PBE0-D3(BJ) run on gas-phase reaction SnMe3(NMe2) → SnMe2(NMe2) + Me finished: Sn-C internuclear distance to the outgoing ligand in the undissociated reactant = 2.152 Å, total WMBO to the leaving ligand = 0.84, relaxed force constant of the cleaved bond, before cleavage = 205 N/m, q_Bader(leaving ligand) in the reactant = -0.39 e, vertical electronic dissociation energy (unrelaxed fragments) = 316 kJ/mol